According to r²SCAN+rVV10, the neutral Cs vacancy (5-fold site) in Cs3 Mn1 O3 (P1) (vs. pure elements, 28 atoms/cell) (remark: doubtful: it includes the strain energy of another functional's geometry) has a formation energy of 1.54 eV.
According to PBEsol, the neutral W vacancy (site 3 of 3) in N6 V1 W5 (P-6m2) (vs. pure elements, 48 atoms/cell) has a formation energy of -0.69 eV.
According to PBEsol, the neutral In vacancy (site 5 of 6) in As4 In6 P1 Sb1 (P3m1) (vs. pure elements, 36 atoms/cell) has a formation energy of 1.61 eV.
At the TM level, a neutral Mn-on-Nb antisite defect in Ir1 Mn3 Nb2 (P63/mmc) (vs. pure elements, 36 atoms/cell) (remark: doubtful: it includes the strain energy of another functional's geometry) shows a formation energy of 1.15 eV.
According to PET-OMAD-S (machine-learned potential), a neutral Cu-on-Pt antisite defect in Al1 Cu2 Pt1 (P4/mmm) (vs. pure elements, 32 atoms/cell) has a formation energy of 1.33 eV.
According to r²SCAN, the neutral Se vacancy (next to 4 Cu) in ordered Cu2Te0.5Se2.5 (Pmmn) (vs. pure elements, 40 atoms/cell) has a formation energy of 0.80 eV.
At the r²SCAN level, a neutral S-on-Pd antisite in PdSnS (Pca21) (24-atom cell, from the pure elements) shows a formation energy of 1.19 eV.
According to PET-OMAD-S (machine-learned potential), the neutral Y vacancy (site 2 of 2) in ordered YTe0.5Se0.5 (R3m) (vs. pure elements, 28 atoms/cell) has a formation energy of 1.93 eV.
According to r²SCAN, the neutral Mg vacancy (site 1 of 2) in Hg2 Mg1 Te3 (P3m1) (vs. pure elements, 48 atoms/cell) has a formation energy of 3.62 eV.
At the BEEF-vdW level, the neutral Ca vacancy in Ca2 Ir3 Si1 (R-3m) (vs. pure elements, 24 atoms/cell) shows a formation energy of 2.79 eV.
According to optB86b-vdW, a neutral Si vacancy (next to 4 Ge) in SnGe6Si (Cm) (48-atom cell, from the pure elements) (remark: doubtful: it includes the strain energy of another functional's geometry) has a formation energy of 1.48 eV.
At the PET-OMAD-S (machine-learned potential) level, a neutral vacancy (site 2 of 2) in iridium (C2/m) (vs. pure elements, 27 atoms/cell) shows a formation energy of 1.68 eV.
According to HSE06, a neutral Fr interstitial in Fr1 K2 Nb1 O4 (I-42m) (vs. pure elements, 32 atoms/cell) (remark: doubtful: it includes the strain energy of another functional's geometry) has a formation energy of 4.01 eV.
At the r²SCAN+D3(BJ)-ATM level, a neutral Hf vacancy (14-fold site) in Hf3Mo2Pd (Cmmm) (24-atom cell, from the pure elements) shows a formation energy of 4.36 eV.
At the PBEsol+D3(BJ) level, a neutral Sn vacancy in AgGa6Sn (P4/mmm) (32-atom cell, from the pure elements) (remark: doubtful: it includes the strain energy of another functional's geometry) shows a formation energy of 1.41 eV.
According to PBEsol, the neutral Al vacancy in ordered Nb3Al0.5Ga0.5 (Pm-3) (vs. pure elements, 32 atoms/cell) has a formation energy of 4.03 eV.
At the r²SCAN+rVV10 level, the neutral Sc vacancy (11-fold site) in Ni2 Rh1 Sc4 (R-3m) (vs. pure elements, 28 atoms/cell) shows a formation energy of 1.92 eV.
At the HSE06 level, a neutral Pb interstitial in Pb1 Pt5 Si1 (P4/mmm) (vs. pure elements, 28 atoms/cell) (remark: doubtful: it includes the strain energy of another functional's geometry) shows a formation energy of 3.82 eV.
According to r²SCAN, a neutral Al vacancy (14-fold site) in IrCuAl2 (Cmme) (32-atom cell, from the pure elements) has a formation energy of 2.88 eV.
At the PBEsol level, a neutral Ca-on-Ba antisite defect (4-fold site) in Ba3 Ca1 Mg1 (Cmcm) (vs. pure elements, 30 atoms/cell) shows a formation energy of 0.01 eV.
According to PET-OMat-S (machine-learned potential), the neutral Ir vacancy in Ir2 O7 Sr2 (Fd-3m) (vs. pure elements, 44 atoms/cell) has a formation energy of 4.76 eV.
According to MACE-MPA-0 (machine-learned potential), a neutral Ag vacancy (next to 4 Ag and 6 Al) in YAg5Al7 (C2) (26-atom cell, from the pure elements) has a formation energy of 0.69 eV.
At the HSE06 level, a neutral O interstitial in Na2ZnO2 (P21/c) (40-atom cell, from the pure elements) (remark: doubtful: it includes the strain energy of another functional's geometry) shows a formation energy of 0.52 eV.
At the r²SCAN+SOC level, a neutral Kr interstitial defect in Al5 Ir1 (I4/mcm) (24-atom host supercell, Ir-rich regime) shows a formation energy of 6.57 eV.
According to r²SCAN, the neutral Au vacancy in Au1 Sn1 Sr1 Zn2 (I4mm) (vs. pure elements, 25 atoms/cell) has a formation energy of 1.49 eV.
At the MS-B86bl level, a neutral S-on-P antisite in KNa2PO3S (Cm) (32-atom cell, from the pure elements) (remark: doubtful: it includes the strain energy of another functional's geometry) shows a formation energy of 5.02 eV.
According to PBEsol, the neutral Mn vacancy in Mn1 Na1 O6 Si2 (C2/c) (vs. pure elements, 40 atoms/cell) has a formation energy of 4.60 eV.
At the HSE06 level, a neutral Zr vacancy (site 1 of 2) in Zr3Pt4Sb4 (I-42m) (33-atom cell, from the pure elements) (remark: doubtful: it includes the strain energy of another functional's geometry) shows a formation energy of 5.54 eV.
According to PET-OMat-S (machine-learned potential), a neutral Ni-on-Pt antisite defect in Co1 Ni2 Pt1 (I-4m2) (vs. pure elements, 32 atoms/cell) has a formation energy of 0.44 eV.
At the LDA level, a neutral Cu vacancy in TaNb4Cu4Si4 (I4/m) (26-atom cell, from the pure elements) (remark: doubtful: it includes the strain energy of another functional's geometry) shows a formation energy of 1.64 eV.
According to LDA, a neutral Al-on-Ag antisite defect (site 3 of 4) in Ag8 Al3 (C2/m) (33-atom host supercell, Al-rich regime) (remark: doubtful: it includes the strain energy of another functional's geometry) has a formation energy of -0.10 eV.
According to r²SCAN+rVV10, a neutral Mg-on-Pt antisite defect in Hf1 Mg1 Pt2 Sb2 (Fdd2) (vs. pure elements, 24 atoms/cell) has a formation energy of 4.63 eV.